Simulation summary

rev-vdW-DF2 gives MoH2Cp adsorbed on Si-terminated hexagonal MoSi2(10-11) a shortest bond from adsorbate Mo to surface Si of 2.52 Å, a shortest bond from adsorbate Mo to surface Mo of 3.06 Å, a shortest bond from adsorbate H to surface Mo of 1.92 Å, a longest Mo-C bond length within the adsorbate of 2.34 Å, a C-C bond length within the adsorbate of 1.43 Å and a longest Mo-H bond length within the adsorbate of 1.81 Å.